{"formula": "amorphous HfO2 with 6.7 OH per nm²", "case": "reaction O-H* + RuCp2 → O-Ru(C5H5)* + CpH (RuCp2 = bis(cyclopentadienyl)ruthenium), 1.19 nm² cell, gas at 10 Pa", "xc": "transition-state theory on HSE06-D3(BJ)//r2SCAN+rVV10", "remark": "not checked against measurements; one patch of a glass that a learned potential made", "E_a,des of the gaseous product at 250 °C (Arrhenius) [eV]": 1.00, "log10 of the desorption rate constant of the gaseous product in s⁻¹ at 250 °C": 8.4}
{"formula": "a-SiO₂ (4.1 OH/nm²)", "case": "reaction [C5H13O2Si]* + Ru(chd)(CO)3 → [C5H13O2Si]Ru(chd)(CO)2* + CO (Ru(chd)(CO)3 = tricarbonyl(1,3-cyclohexadiene)ruthenium) at a full inhibitor layer of trimethoxy(propyl)silane (bound by Si(nPr)(OMe)3 + H* → SiC5H13O2* + CH4O; 2.8 per nm²), 1.45 nm² periodic slab, gas held at 10 Pa", "xc": "transition-state theory on rev-vdW-DF2//r2SCAN+rVV10", "remark": "not checked against measurements; one patch of a glass that a learned potential made; the slab has a lower form; with estimated vibrations", "E_a,des of the gaseous product at 250 °C (Arrhenius) [eV]": 0.07, "log10 of the desorption rate constant of the gaseous product in s⁻¹ at 250 °C": 11.4}
{"formula": "a-Ta₂O₅ (4.7 OH/nm²)", "case": "reaction AcOH* → AcOH at a full inhibitor layer of acetic acid (bound by AcOH + OH* → C2H3O2* + H2O; 3.9 per nm²), in-plane cell area 1.27 nm²", "xc": "transition-state theory on r2SCAN+rVV10", "remark": "this method missed its lab check on layers' densities and losses; one patch of a glass that a learned potential made; the slab has a lower form; with estimated vibrations", "E_a,des of the gaseous product at 250 °C (Arrhenius) [eV]": 0.47, "log₁₀ of the Arrhenius prefactor for desorption of the gaseous reaction product, in s⁻¹, at 250 °C": 16.3, "log10 of the desorption rate constant of the gaseous product in s⁻¹ at 250 °C": 11.8}
{"formula": "m-ZrO₂(1̄11) hydroxylated with 4.5 bridging OH nm⁻²", "case": "reaction C3H9OSi* + H2O → C3H10OSi + OH* at a full inhibitor layer of (dimethylamino)trimethylsilane (bound by SiMe3(NMe2) + H* → SiC3H9* + C2H7N; 3.0 per nm²), 1.33 nm² periodic slab, gas held at 10 Pa", "xc": "transition-state theory on optB88-vdW//r2SCAN+rVV10", "remark": "r2SCAN+rVV10 missed its lab check on layers' densities and losses", "E_a,des of the gaseous product at 250 °C (Arrhenius) [eV]": 0.77, "log10 of the desorption rate constant of the gaseous product in s⁻¹ at 250 °C": 12.1}
{"formula": "a-Al₂O₃ (7.2 OH/nm²)", "case": "reaction O-H* + HfI4 → O-HfI3* + HI, 1.11 nm² periodic slab, gas held at 10 Pa", "xc": "transition-state theory on rev-vdW-DF2//r2SCAN+rVV10", "remark": "not checked against measurements; one patch of a glass that a learned potential made; other bonds change too; the slab has a lower form", "E_a,des of the gaseous product at 250 °C (Arrhenius) [eV]": 0.34, "log10 of the desorption rate constant of the gaseous product in s⁻¹ at 250 °C": 11.8}
{"formula": "a-TiO₂ (4.1 OH/nm²)", "case": "reaction O-H* + Ru(EtCp)2 → O-Ru(EtCp)* + EtCpH (Ru(EtCp)2 = bis(ethylcyclopentadienyl)ruthenium) at a full inhibitor layer of acetic acid (bound by AcOH + OH* → C2H3O2* + H2O; 4.1 per nm²), less one molecule per cell,, 1.46 nm² periodic slab, gas held at 10 Pa", "xc": "transition-state theory on optB88-vdW//r2SCAN+rVV10", "remark": "not checked against measurements; one patch of a glass that a learned potential made; the separated products may be too high; with estimated vibrations", "E_a,des of the gaseous product at 250 °C (Arrhenius) [eV]": 1.97, "log10 of the desorption rate constant of the gaseous product in s⁻¹ at 250 °C": -0.7}
{"formula": "NH₂/NH-terminated amorphous Si₃N₄ (4.3 NH₂/nm², 4.3 NH/nm²)", "case": "reaction [C6H4N3]* + HfCl4 → Cl* + [C6H4N3]HfCl3 at a full inhibitor layer of benzotriazole (bound by benzotriazole + NH2* → C6H4N3* + NH3; 3.4 per nm²), less one molecule per cell,, 1.16 nm² periodic slab, gas held at 10 Pa", "xc": "transition-state theory on ωB97M-V//r2SCAN+rVV10", "remark": "not checked against measurements; its edge-sharing tetrahedra may be unusually reactive; one patch of a glass that a learned potential made; the slab has a lower form; with estimated vibrations", "E_a,des of the gaseous product at 250 °C (Arrhenius) [eV]": 1.36, "log10 of the desorption rate constant of the gaseous product in s⁻¹ at 250 °C": 7.3}
{"formula": "bare W(110)", "case": "reaction [C2H5O]* + MoOCl4 → Cl* + [C2H5O]MoOCl3 at a full inhibitor layer of ethanol (bound by EtOH → C2H5O* + ½ H2; 6.7 per nm²), 1.48 nm² cell, gas at 10 Pa", "xc": "transition-state theory on r2SCAN+rVV10", "remark": "not checked against measurements; each molecule is taken to wait as the bound ion; other bonds change too; with estimated vibrations", "E_a,des of the gaseous product at 400 °C (Arrhenius) [eV]": 1.66, "log₁₀ of the Arrhenius prefactor for desorption of the gaseous reaction product, in s⁻¹, at 400 °C": 19.3, "log10 of the desorption rate constant of the gaseous product in s⁻¹ at 400 °C": 6.9}